First-principles data

At the GGA-PBEsol level, trigonal MgZn5O6 (P31m) shows a theoretical smallest direct gap of 1.130 eV.
At the GGA-PBEsol level, the (001) surface of FeB-type HfSi (Pnma) (12.9 Å film) (remark: doubtful: it includes the strain energy of another functional's geometry) shows a γ_surf of 2.6 J/m2.
According to rSCAN, C substituting for N in HfZrN2 (P-6m2) (25% C) has an electronic density of states near the Fermi level (within about 0.4 eV) of 0.243 states/eV per atom.
According to PET-MAD-S 1.6+D3(BJ) (machine-learned potential), monoclinic BiSb3Se2Te4 (Cm) has a Voigt–Reuss–Hill shear modulus of 17.29 GPa, a Young's modulus (Voigt–Reuss–Hill average) of 43.07 GPa and a ν_H of 0.245.
At the LDA level, tetragonal Sr2TiRuO6 (P4/mmm) shows an electronic density of states near the Fermi level (within about 0.4 eV) of 0.343 states/eV per atom.
At the GGA-PBEsol level, the (110) surface of TiNbCu4 (Amm2) (5.7 Å film) shows a theoretical band gap of 0.0 eV.
At the GGA-PBEsol level, a sheet of In2TeS shows a theoretical band gap of 1.6 eV.
At the GGA-PBEsol level, B2 CoFe(110) (12.1 Å slab) shows a net spin moment of 2.3 μB/atom.
At the GGA-PBEsol level, trigonal Ga2AlAs3(11-20) (P3m1) (4.0 Å slab) shows an EA of 3.8 eV.
At the r²SCAN level, triclinic Bi2VSbO8 (P-1) shows a hole effective mass m_h* harmonically averaged over directions of 2.371 m_0.
According to MACE-MPA-0 (machine-learned potential), monoclinic Ta3HfNbC5 (Cm) has a polycrystalline transverse sound velocity of 2.369 km s⁻¹ and a Debye temperature from elastic constants of 348.1 K.
At the GGA-PBEsol level, orthorhombic ordered Ga0.8Al0.2Bi (Imm2) (remark: without LO-TO splitting) shows a top zone-centre optical mode of 277 cm⁻¹.
According to PBE+D3(BJ), monoclinic AuGaO3(010) (Cc) (6.3 Å slab) has an EA of 5.0 eV.
According to LDA, orthorhombic CrTaSe4 (Pmn2_1) (remark: doubtful: it includes the strain energy of another functional's geometry) has a formation energy from the elements of -0.6 eV per atom.
Experimentally, VN (Fm-3m) has a work function of 3.56 eV. At the GGA-PBE level, the (11-20) surface of WC-type VN (P-6m2) (5.5 Å film) shows a work function of 4.1 eV.
At the GGA-PBEsol level, a neutral Ge-on-C antisite defect (Ge(C)) (site 2 of 2) in trigonal Si2CGe (P3m1) (calculated in a cell of 32 atoms) shows an electronic density of states near the Fermi level (within about 0.4 eV) of 0.162 states/eV per atom.